Calculated properties

| Formula | Case | Functional | Remark | Result |
|---|---|---|---|---|
| a-In-Ga-O (cation ratio In:Ga = 3:1) | O atom (bonded to 2 In and 1 Ga; 3.00 Å from the defect) at an O vacancy with one H 2.3 Å away (charge -1; as H on metal; the missing O was bonded to 4 In; the metals nearest to the vacant site are Ga at 1.6 Å, In at 2.2 Å, In at 2.3 Å, In at 2.6 Å and In at 3.7 Å) | LAK on r2SCAN geometries | such values missed their lab check; a learned potential made the glass; it may ionize in a larger cell; metals trap two of the electrons, and in HSE06 such forms are almost never as stable as charge +1 | quadrupole coupling C_Q of ¹⁷O 3.56 MHz |
| amorphous In-Ga-Zn-O (In:Ga:Zn = 1:4:1) | O atom (bonded to 2 In and 2 Ga; 2.80 Å from the defect) at an O vacancy (charge +2; the missing O was bonded to 1 In and 2 Ga; nearest metals In at 1.8 Å, Ga at 2.2 Å, Ga at 2.5 Å, In at 3.2 Å and Ga at 3.5 Å) | HSE06 on r2SCAN geometries | such values missed their lab check; a learned potential made the glass; includes a lasting rearrangement of the glass | quadrupole coupling C_Q of ¹⁷O 4.69 MHz |
| a-Ga-Zn-O (cation ratio Ga:Zn = 5:1) | O atom (bonded to 3 Ga; 2.90 Å from the defect) at interstitial H (charge +1; as a hydroxyl; nearest metals Ga at 2.4 Å, Ga at 2.5 Å, Ga at 2.7 Å, Ga at 3.1 Å and Ga at 3.4 Å) | LAK on r2SCAN geometries | such values missed their lab check; a learned potential made the glass; includes a lasting rearrangement of the glass | quadrupole coupling C_Q of ¹⁷O 4.98 MHz |
| amorphous Ga-Zn oxide (Ga:Zn = 1:1) | O atom (bonded to 2 Ga and 1 Zn at 1.82 to 1.99 Å), defect-free, quenched sample 8 | r²SCAN | such values missed their lab check; a learned potential made the glass; the sign means little, as η is near 1 | quadrupole coupling C_Q of ¹⁷O 3.66 MHz; field-gradient asymmetry η 0.98 |
| amorphous In-Ga-Zn oxide (In:Ga:Zn = 2:1:3) | O atom (bonded to 2 In, 1 Ga and 1 Zn; 3.40 Å from the defect) at an O vacancy (charge 0; the missing O was bonded to 3 In and 1 Zn; nearest metals In at 1.7 Å, Zn at 1.9 Å, In at 2.5 Å, In at 2.6 Å and In at 3.2 Å) | r²SCAN | such values missed their lab check; a learned potential made the glass; includes a lasting rearrangement of the glass | quadrupole coupling C_Q of ¹⁷O -2.52 MHz; field-gradient asymmetry η 0.66 |
| amorphous In-Ga-Zn-O (In:Ga:Zn = 2:1:2) | O atom (neighbours In at 2.09 Å (which has 4 O), In at 2.12 Å (5 O), Zn at 2.17 Å (4 O), In at 2.18 Å (5 O); 2.32 Å from the defect) at an O vacancy (charge +2; the missing O was bonded to 2 In, 1 Ga and 1 Zn; nearest metals Ga at 2.1 Å, Zn at 2.4 Å, In at 2.4 Å, In at 2.7 Å and Ga at 3.0 Å) | HSE06 on r2SCAN geometries | such values missed their lab check; a learned potential made the glass; includes a lasting rearrangement of the glass | quadrupole coupling C_Q of ¹⁷O 1.75 MHz; field-gradient asymmetry η 0.48 |
| amorphous In-Ga-Zn-O (In:Ga:Zn = 3:2:1) | O atom (bonded to 3 In and 1 Ga; 3.17 Å from the defect) at interstitial H (charge -1; as H on metal; nearest metals Zn at 1.6 Å, In at 1.9 Å, In at 2.8 Å, Ga at 3.1 Å and In at 3.4 Å) | LAK on r2SCAN geometries | such values missed their lab check; a learned potential made the glass; usually not the lowest form at this charge; includes a lasting rearrangement of the glass | quadrupole coupling C_Q of ¹⁷O -2.55 MHz |
| a-In-Zn-O (cation ratio In:Zn = 5:1) | O atom (bonded to 2 In and 2 Zn at 2.09 to 2.17 Å), pristine structure from quench run 3 | HSE06 on r2SCAN geometries | such values missed their lab check; a learned potential made the glass | quadrupole coupling C_Q of ¹⁷O 3.29 MHz |